Simulation summary

According to HSE06, a zinc substitutional on aluminum (Zn<sub>Al</sub>) in aluminium nitride (charge 0, spin 1/2, about C3v symmetry, nucleus: Al with 4 N at 1.89 to 1.90 Å, 4.91 Å from the atom with the most spin, mean of 3 alike) (remark: the isotropic part lacks core polarization) has a principal ²⁷Al hyperfine value (smallest in size) of -0.10 MHz, a principal ²⁷Al hyperfine value (middle in size) of -0.28 MHz and a principal ²⁷Al hyperfine value (largest in size) of 2.88 MHz.
At the HSE06 level, the carbon–silicon complex (C<sub>Al</sub>–Si<sub>Al</sub>) in corundum (aluminum(III) oxide) (charge +1, spin 1/2, about C3 symmetry, nucleus: Al with 6 O at 1.80 to 2.14 Å, 3.12 Å from the atom with the most spin, mean of 3 alike) (remark: the isotropic part lacks core polarization) shows a principal ²⁷Al hyperfine value (smallest in size) of 14.1 MHz, a principal ²⁷Al hyperfine value (middle in size) of 14.3 MHz and a principal ²⁷Al hyperfine value (largest in size) of 18.7 MHz.